Computed values

Pbcn-phase HfO$_2$ with In substituting 6.25% of the cations, compensated by O vacancies at 1.56% of O sites, -2% biaxial strain relative to the polar phase's (001) plane, lowest-energy orientation for this phase, one Hf$_{30}$In$_2$O$_{63}$ SQS cell / PBEsol (remark: not checked against measurements) / theoretical energy gap (counting any defect levels): 3.35 eV
polar Pca2₁ Hf$_{0.5}$Zr$_{0.5}$O$_2$ containing Zn on 3.12% of cation sites together with compensating O-site vacancies on 1.56% of O sites, (111) film, biaxial strain ε = +2%, one quasi-random cation arrangement in a Zr$_{16}$Hf$_{15}$ZnO$_{63}$ cell / PBEsol (remark: not checked against measurements) / theoretical energy gap (counting any defect levels): 3.54 eV
wurtzite AlN with Y on 16.7% of the cation sites, with the dopants filling whole columns along c, stress-free, Al40Y8N48 cell / HSE06 on r2SCAN+rVV10 geometries (remark: this method missed its lab check) / theoretical energy gap (counting any defect levels): 4.53 eV
polar Pca2₁ Hf$_{0.5}$Zr$_{0.5}$O$_2$ containing Be on 3.12% of cation sites together with compensating O-site vacancies on 1.56% of O sites, 0% biaxial strain relative to the polar phase's (111) plane, lowest-energy orientation for this phase, one Zr$_{16}$Hf$_{15}$BeO$_{63}$ SQS cell / HSE06 on r2SCAN+rVV10 geometries (remark: not checked against measurements) / theoretical energy gap (counting any defect levels): 5.43 eV
polar Pca2₁ Hf$_{0.75}$Zr$_{0.25}$O$_2$ containing Ba on 6.25% of cation sites together with compensating O-site vacancies on 3.12% of O sites, σ = 0, Hf$_{23}$Zr$_7$Ba$_2$O$_{62}$ SQS (one configuration), lowest path found for P reversal of 32 f.u., no constraint on the path / HSE06 on r2SCAN+rVV10 geometries / theoretical energy gap (at the transition state): 5.44 eV
polar orthorhombic ZrO$_2$ (space group 29) with a cation-site Ti fraction of 12.5%, (001) film, 0% biaxial strain, Zr$_{28}$Ti$_4$O$_{64}$ SQS cell, homogeneous polarization switching with polar and spacer layers interchanged / HSE06 on r2SCAN+rVV10 geometries / theoretical energy gap (at the transition state): 4.80 eV
rutile TiO2 with 1 V for Ti and 1 N for O in 16 formula units, lowest arrangement found, stress-free, space group Cm / DD-PBE0 on r2SCAN+rVV10 geometries (remark: not checked against measurements) / theoretical energy gap: 2.77 eV
a bilayer of WSSe (S-W-Se from the bottom) on WSSe (Se-W-S from the bottom) in AbA BcB stacking, at -4% biaxial strain, sites lettered from the bottom, anions in capitals / LDA (remark: not checked against measurements) / theoretical energy gap: 1.18 eV
wurtzite AlN with Ca on 8.33% of the cation sites and Ti on 8.33% of the cation sites, (0001) film at +2% biaxial strain, one quasi-random Al40Ca4Ti4N48 cell, uniform polarization reversal through the layered hexagonal structure / HSE06 on r2SCAN+rVV10 geometries / theoretical energy gap (at the transition state): 2.16 eV
wz-AlN:Sr,Ge with 25% Sr and 25% Ge as percentages of all cation sites, stress-free, Al$_{24}$Sr$_{12}$Ge$_{12}$N$_{48}$ SQS supercell, one configuration / HSE06 on r2SCAN+rVV10 geometries (remark: this method missed its lab check) / theoretical energy gap (counting any defect levels): 1.99 eV
Pca2₁ HfO$_2$ with Y on 6.25% and Mo on 3.12% of the cation sites, at zero stress, one Hf$_{29}$Y$_2$MoO$_{64}$ SQS realization, spatially uniform switching, roles of polar and spacer layers exchanged / HSE06 on r2SCAN+rVV10 geometries (remark: another path to the same state is lower) / theoretical energy gap (at the transition state): 3.62 eV
bilayer of ZrSSe (S-Zr-Se from the bottom) on ZrSe$_2$ in AbC BaC stacking, site order bottom to top, uppercase = anion, coherently strained layers / rev-vdW-DF2 with spin-orbit coupling (remark: not checked against measurements) / theoretical energy gap: 0.15 eV
monoclinic (P21/c) Hf0.5Zr0.5O2 with Sr on 6.25% of the cation sites and Ta on 12.5% of the cation sites, stress-free, one quasi-random Hf13Zr13Ta4Sr2O64 cell / HSE06 on r2SCAN+rVV10 geometries (remark: not checked against measurements) / theoretical energy gap (counting any defect levels): 5.10 eV
P42/nmc tetragonal HfO$_2$, Gd on 6.25% of cation sites, compensating O vacancies on 1.56% of O sites, +3% biaxial strain relative to the polar phase's (001) plane, lowest-energy orientation for this phase, one Hf$_{30}$Gd$_2$O$_{63}$ SQS cell / PBEsol (remark: not checked against measurements; the tetragonal cell is distorted, and is tetragonal only on average; 4f levels left out) / theoretical energy gap (counting any defect levels): 4.48 eV
perovskite-type CaTiO$_3$ in which strontium replaces 4 of the calcium atoms and hafnium replaces 4 of the titanium atoms in 8 formula units, single SQS, zero stress, space group P1 / HSE06 on r2SCAN+rVV10 geometries (remark: not checked against measurements) / theoretical energy gap: 4.26 eV
tetragonal (P42/nmc) HfO2 with Gd on 12.5% of the cation sites and compensating vacancies on 3.12% of the O sites, clamped to the polar phase's (111) plane at 0% biaxial strain, in its own lowest orientation, one quasi-random Hf28Gd4O62 cell / r2SCAN+rVV10 (remark: not checked against measurements; the tetragonal cell is distorted, and is tetragonal only on average; 4f levels left out) / theoretical energy gap (counting any defect levels): 4.82 eV
non-polar orthorhombic (Pbcn) HfO2 with Al on 12.5% of the cation sites and compensating vacancies on 3.12% of the O sites, clamped to the polar phase's (001) plane at -2% biaxial strain, in its own lowest orientation, one quasi-random Hf28Al4O62 cell / HSE06 on r2SCAN+rVV10 geometries (remark: not checked against measurements) / theoretical energy gap (counting any defect levels): 5.69 eV
wz-GaN:Mg,Ge with 4.17% Mg and 4.17% Ge as percentages of all cation sites, stress-free, Ga$_{44}$Mg$_2$Ge$_2$N$_{48}$ SQS supercell, one configuration / HSE06 on r2SCAN+rVV10 geometries (remark: this method missed its lab check) / theoretical energy gap (counting any defect levels): 3.18 eV
Pca2₁ Hf$_{0.5}$Zr$_{0.5}$O$_2$ with La on 6.25% and Ta on 6.25% of the cation sites, -2% biaxial strain relative to the polar phase's (001) plane, lowest-energy orientation for this phase, one Hf$_{14}$Zr$_{14}$La$_2$Ta$_2$O$_{64}$ SQS cell / HSE06 on r2SCAN+rVV10 geometries (remark: not checked against measurements) / theoretical energy gap (counting any defect levels): 5.25 eV
P42/nmc tetragonal polymorph of Hf$_{0.5}$Zr$_{0.5}$O$_2$ with 3.12% of the anion sites substituted by N and 3.12% by F, stress-free, Hf$_{16}$Zr$_{16}$O$_{60}$N$_2$F$_2$ SQS supercell, one configuration / HSE06 on r2SCAN+rVV10 geometries (remark: not checked against measurements; the tetragonal cell is distorted, and is tetragonal only on average) / theoretical energy gap (counting any defect levels): 5.36 eV
rs-MgO (16-f.u. supercell, 8 Mg replaced with Cd), single SQS, zero stress, space group P1 / HSE06 on r2SCAN+rVV10 geometries (remark: not checked against measurements) / theoretical energy gap: 2.04 eV
rutile TiO2 with 3 B for Ti and 1 interstitial B in 12 formula units, lowest arrangement found, stress-free, space group P1 / DD-PBE0 on r2SCAN+rVV10 geometries (remark: not checked against measurements; the rutile cell is partly reconstructed; the rutile cell can't hold a distortion that may lower it) / theoretical energy gap: 3.93 eV
anion-substituted wurtzite AlN with 4.17 C and 4.17 O atoms per 100 anion sites, zero stress, Al$_{48}$C$_2$N$_{44}$O$_2$ supercell, homogeneous polarization switching via the layered hexagonal phase / HSE06 on r2SCAN+rVV10 geometries / theoretical energy gap (at the transition state): 4.51 eV
bilayer of BiTeBr (Te-Bi-Br from the bottom) on BiTeBr (Br-Bi-Te from the bottom) in AcB CbA stacking, stacking listed bottom to top, anions in uppercase / HSE06 on r2SCAN+rVV10 geometries (remark: not checked against measurements) / theoretical energy gap: 1.83 eV